DFT results

Within DFT-HSE06, Zn_Hf defect near the interface between amorphous HfO2 and the amorphous InGaZnO4 beneath it (a-HfO2 side, 2.6 Å from interface 2, site with 6 O nearest neighbors) (remark: one site in one model; includes a wider rearrangement of the stack; this method missed its lab check) is found to have an effective Hubbard correlation energy U of the defect at charge -1 of -0.55 eV.
O vacancy near the amorphous La2O3/amorphous HfO2 interface (distance to interface 1 = 0.5 Å, in a-HfO2, nearest neighbors 2 × Hf, 2 × La) was studied in TASK (remark: one site in one model; the same calculation in HSE06 missed its lab check), where its effective Hubbard correlation energy U of the defect at charge 0 equals 0.38 eV and its effective Hubbard correlation energy U of the defect at charge -1 equals 0.37 eV.
N_O defect near the interface between amorphous Al2O3 and the amorphous InGa3Zn2O8 beneath it (a-Al2O3 side, 0.7 Å from interface 1, site with 3 Al nearest neighbors) was studied in HISS (remark: one site in one model; includes a wider rearrangement of the stack; not converged with the cell's size; an unsure charge correction; its depth differs with its charge; the same calculation in HSE06 missed its lab check), where its effective Hubbard correlation energy U of the defect at charge +4 equals 1.30 eV and its effective Hubbard correlation energy U of the defect at charge +3 equals -1.96 eV.
a Si vacancy near the SiO2/Si(001) interface (model 3) (d = 2.1 Å into Si from interface 1, 4 bonded Si neighbours) was studied in HISS (remark: one site in one model; the defect moves or rebonds away from this site; includes a wider rearrangement of the stack; its rebonding leaves an atom further out short of a bond; the same calculation in HSE06 missed its lab check), where its effective Hubbard correlation energy U of the defect at charge +1 equals 0.79 eV, its effective Hubbard correlation energy U of the defect at charge 0 equals 0.12 eV and its effective Hubbard correlation energy U of the defect at charge -1 equals 1.07 eV.
an O vacancy near the interface of Hf0.5Zr0.5O2/SiO2 on Si(001) (2.2 Å into the amorphous SiO2 from interface 4, the lower (001) face of Si against SiO2, at a site bonded to 2 Si) was studied in TASK (remark: one site in one model; a nearby site is lower; a lower state of another sort isn't counted; the same calculation in HSE06 missed its lab check), where its effective Hubbard correlation energy U of the defect at charge +1 equals 0.16 eV.
an As vacancy near the interface of pseudomorphic In0.5Al0.5As on In0.5Ga0.5As(001) (9.5 Å into the In0.5Ga0.5As from interface 2, at a site bonded to 2 Ga + 2 In) was studied in HISS (remark: one site in one model; the defect moves or rebonds away from this site; not converged with the cell's size; the same calculation in HSE06 missed its lab check), where its effective Hubbard correlation energy U of the defect at charge -2 equals -0.27 eV.
Within DFT-HSE06, interstitial O in loosely packed, low-density amorphous InGaZnO4 (5.53 g/cm³) (at a site where it rests at charge 0 as a peroxide ion, with O bonded to Zn at 2.00 Å, Ga at 2.05 Å, In at 2.38 Å, and O bonded to Zn at 1.97 Å, Zn at 2.11 Å) (remark: a learned potential made the glass; not checked against measurements, and a related check on crystals missed; a single hole may be bound too weakly; one site in one model; includes a lasting rearrangement of the glass) is found to have a correlation energy U of -0.12 eV.
Within DFT-HSE06, an O vacancy near the interface of a SiO2 layer on the polar faces of Al0.25Ga0.75N (2.6 Å on the a-SiO2 side of interface 1, Al0.25Ga0.75N(0001) metal face, site bonded to 2 Si atoms) (remark: one site in one model; this method missed its lab check) is found to have an effective Hubbard correlation energy U of the defect at charge +1 of -0.97 eV.
O_i point defect near the interface of a-HfO2 on a-InGaZn4O7 (within amorphous InGaZn4O7, 4.0 Å off interface 2, attached to 1 O in charge state q = +2, to 4 Zn in charge state q = -2) was studied in DFT-r2SCAN (remark: one site in one model; not converged with the cell's size; the same calculation in HSE06 missed its lab check), where its effective Hubbard correlation energy U of the defect at charge +1 equals 0.06 eV and its effective Hubbard correlation energy U of the defect at charge 0 equals 0.46 eV.
interstitial H near the Al2O3/InP(001) interface, the InP being In-terminated (9.1 Å into the InP from interface 1, the upper cation-terminated (001) face of InP against Al2O3, bonded to 1 P at charge +1, bonded to 1 In at charge -1) was studied in HISS (remark: one site in one model; its depth differs with its charge; the same calculation in HSE06 missed its lab check), where its effective Hubbard correlation energy U of the defect at charge 0 equals -0.66 eV.
a Ga vacancy near the Al2SiO5/GaN(0001) interface (1.5-Å depth in GaN relative to interface 2, (000-1) (N-polar) GaN face adjoining Al2SiO5, bonded to 4 N atoms) was studied in DFT-r2SCAN (remark: one site in one model; the same calculation in HSE06 missed its lab check), where its effective Hubbard correlation energy U of the defect at charge -1 equals 0.59 eV.
O-site N in amorphous In-Zn mixed oxide ([In]:[Zn] = 1:2) (O site with Zn–O bonds of 2.00 and 2.09 Å and In–O bonds of 2.08 and 2.09 Å before substitution) was studied in HISS (remark: a learned potential made the glass; not checked against measurements, and a related check on crystals missed; a single hole may be bound too weakly; one site in one model; may include the glass's own relaxation; includes a lasting rearrangement of the glass; a lower form of another sort isn't counted), where its correlation energy U equals -0.77 eV.
Within DFT-r2SCAN, interstitial H near the interface of nitrided SiO2 on Si0.75Ge0.25(110) strained to Si (0.5 Å into the amorphous SiO2 from interface 1, bonded to 1 N at charge +1, bonded to 1 Si at charge -1) (remark: one site in one model; the H stays a proton, with its electrons on the stack's own atoms; the same calculation in HSE06 missed its lab check) is found to have an effective Hubbard correlation energy U of the defect at charge 0 of -0.70 eV.
near-interface H interstitial in Si3N4/Si(111) (within amorphous Si3N4, 0.8 Å off interface 2, attached to 1 N in charge state q = +1, to 1 Si in charge state q = -1) was studied in DFT-r2SCAN (remark: one site in one model; the H stays a proton, with its electrons on the stack's own atoms; the same calculation in HSE06 missed its lab check), where its effective Hubbard correlation energy U of the defect at charge 0 equals 0.23 eV.
a vacant oxygen site near the boundary between amorphous SiO2 and the (-201) face of β-phase Ga2O3 (site 3.0 Å inside β-Ga2O3, measured from interface 2, coordinated by 4 Ga) was studied in TASK (remark: one site in one model; the same calculation in HSE06 missed its lab check), where its effective Hubbard correlation energy U of the defect at charge 0 equals 1.66 eV.
interstitial H near the interface of amorphous HfO2 on amorphous In2O3 (0.6 Å into the amorphous In2O3 from interface 1, bonded to 1 O at charge +1, bonded to 2 Hf + 1 In at charge -1) was studied in DFT-HSE06 (remark: one site in one model; its depth differs with its charge; this method missed its lab check), where its effective Hubbard correlation energy U of the defect at charge 0 equals -4.42 eV.
Within DFT-HSE06, a near-interface V_Si at the polar faces of 4H-SiC under nitrided SiO2 (3.8 Å into the 4H-SiC from interface 2, the C face, (000-1), of 4H-SiC against nitrided SiO2, at a site bonded to 4 C) (remark: one site in one model; the defect moves or rebonds away from this site; its rebonding leaves an atom further out short of a bond; this method missed its lab check) is found to have an effective Hubbard correlation energy U of the defect at charge +1 of 0.98 eV and an effective Hubbard correlation energy U of the defect at charge 0 of -0.21 eV.
near-interface O interstitial in HfO2/Ge(001) (0.5 Å into the Ge from interface 1, the upper (001) face of Ge against HfO2, bonded to 2 Ge at charge +2, bonded to 1 Ge + 1 Hf at charge -2) was studied in HISS (remark: one site in one model; includes a wider rearrangement of the stack; the defect moves or rebonds away from this site; not converged with the cell's size; its depth differs with its charge; the same calculation in HSE06 missed its lab check), where its effective Hubbard correlation energy U of the defect at charge 0 equals 1.67 eV and its effective Hubbard correlation energy U of the defect at charge -1 equals -1.42 eV.
Within HSE06+D3(BJ), S on O's site near the interface of amorphous HfO2 on monolayer MoS2 (0.9 Å into the amorphous HfO2 from interface 2, at a site bonded to 3 Hf) (remark: one site in one model; a nearby site is lower; a lower state of another sort isn't counted; includes a wider rearrangement of the stack; this method missed its lab check) is found to have an effective Hubbard correlation energy U of the defect at charge +1 of -1.18 eV.
a vacant O site near the interface of orthorhombic-phase Hf0.5Zr0.5O2(100) on amorphous Al2O3 (a-Al2O3 side, 2.3 Å from interface 1, site with 3 Al nearest neighbors) was studied in DFT-HSE06 (remark: one site in one model; a lower structure may be missing; this method missed its lab check), where its effective Hubbard correlation energy U of the defect at charge +1 equals -1.01 eV.
Within DFT-HSE06, interstitial O near the interface of amorphous SiO2 on amorphous InGaZnO4 (model 2) (in amorphous InGaZnO4, 4.0 Å from interface 2, coordinated by 2 In and 1 Zn in charge state +1 and by 2 In and 1 Zn in charge state -2) (remark: one site in one model; the defect moves or rebonds away from this site; not converged with the cell's size; its depth differs with its charge; this method missed its lab check) is found to have an effective Hubbard correlation energy U of the defect at charge 0 of 1.08 eV and an effective Hubbard correlation energy U of the defect at charge -1 of -0.79 eV.
Within HISS, an O vacancy near the interface of amorphous ZrO2 on amorphous SiO2 (1.4 Å into the amorphous SiO2 from interface 2, at a site bonded to 2 Si + 1 Zr) (remark: one site in one model; not converged with the cell's size; the same calculation in HSE06 missed its lab check) is found to have an effective Hubbard correlation energy U of the defect at charge 0 of 2.04 eV.
Within DFT-HSE06, O interstitial in amorphous Ga-Zn-O (Ga:Zn = 1:2) (where the defect of charge 0 is a peroxide species, first O coordinated to Ga at 1.86 Å and Zn at 2.09 Å, second to Zn at 1.91 and 2.12 Å) (remark: a learned potential made the glass; not checked against measurements, and a related check on crystals missed; a single hole may be bound too weakly; one site in one model; includes a lasting rearrangement of the glass; a lower form of another sort isn't counted) is found to have a correlation energy U of -0.65 eV.
Within TASK, interstitial O near the interface of monoclinic HfO2(001) on amorphous SiO2 (5.5 Å into the amorphous SiO2 from interface 1, bonded to 1 O at charge +2, bonded to 2 Si at charge -2) (remark: one site in one model; includes a wider rearrangement of the stack; the defect moves or rebonds away from this site; its depth differs with its charge; the same calculation in HSE06 missed its lab check) is found to have an effective Hubbard correlation energy U of the defect at charge +1 of -2.17 eV and an effective Hubbard correlation energy U of the defect at charge 0 of 2.18 eV.
Zn_Al defect near the interface between amorphous Al2O3 and the amorphous In3GaZn2O8 beneath it (a-Al2O3 side, 1.3 Å from interface 1, site with 4 O nearest neighbors) was studied in DFT-HSE06 (remark: one site in one model; includes a wider rearrangement of the stack; involves a charge at which the stack's own anions bond to each other; this method missed its lab check), where its effective Hubbard correlation energy U of the defect at charge 0 equals -0.48 eV.
Within DFT-r2SCAN, an As vacancy near the interface of Al2O3 on Ga-terminated GaAs(001) (4.7 Å into the GaAs from interface 1, the upper cation-terminated (001) face of GaAs against Al2O3, at a site bonded to 4 Ga) (remark: one site in one model; the same calculation in HSE06 missed its lab check) is found to have an effective Hubbard correlation energy U of the defect at charge +1 of 0.91 eV and an effective Hubbard correlation energy U of the defect at charge 0 of 0.01 eV.
Within DFT-r2SCAN, Ga_Si near the Si3N4/Al0.25Ga0.75N heterointerface on the polar faces (2.8 Å into the amorphous Si3N4 from interface 2, the N face, (000-1), of Al0.25Ga0.75N against Si3N4, at a site bonded to 4 N) (remark: one site in one model; not converged with the cell's size; the same calculation in HSE06 missed its lab check) is found to have an effective Hubbard correlation energy U of the defect at charge -1 of 3.29 eV and an effective Hubbard correlation energy U of the defect at charge -2 of -0.77 eV.
interstitial H at the interfaces of Si3N4 on both polar surfaces of GaN (Si3N4 on N-face GaN(000-1), interface 2, 4.9 Å deep in the GaN, 1 N neighbours for q = +1, 3 Ga for q = -1) was studied in TASK (remark: one site in one model; the same calculation in HSE06 missed its lab check), where its effective Hubbard correlation energy U of the defect at charge 0 equals -2.58 eV.
Within DFT-HSE06, a near-interface Ge vacancy in a pseudomorphic Si0.5Ge0.5/Si(001) heterostructure (7.7 Å from interface 1 on the Si0.5Ge0.5 side, at a site with 3 Ge and 1 Si nearest neighbours) (remark: one site in one model; a nearby site is lower; a lower state of another sort isn't counted; this method missed its lab check) is found to have an effective Hubbard correlation energy U of the defect at charge 0 of 0.67 eV.
near-interface H interstitial in SiO2/Ge(001) (within amorphous SiO2, 5.6 Å off interface 2, attached to 1 O in charge state q = +1, to 1 Si in charge state q = -1) was studied in DFT-HSE06 (remark: one site in one model; its depth differs with its charge; this method missed its lab check), where its effective Hubbard correlation energy U of the defect at charge 0 equals -2.10 eV.
Within TASK, Zn on Hf's site near the interface of amorphous HfO2 on amorphous In3GaZn2O8 (2.5 Å into the amorphous HfO2 from interface 2, at a site bonded to 7 O) (remark: one site in one model; includes a wider rearrangement of the stack; involves a charge at which the stack's own anions bond to each other; the same calculation in HSE06 missed its lab check) is found to have an effective Hubbard correlation energy U of the defect at charge -1 of -0.62 eV.
Within HISS, H_i near the interfaces of HfO2 with a SiO2 interlayer on Si(001) (1.4 Å inside amorphous SiO2 from interface 1 between SiO2 and the upper (001) surface of Si, coordinated by 2 Si (q = +1) or 1 Si (q = -1)) (remark: one site in one model; its rebonding leaves an atom further out short of a bond; its depth differs with its charge; the same calculation in HSE06 missed its lab check) is found to have an effective Hubbard correlation energy U of the defect at charge 0 of 0.39 eV.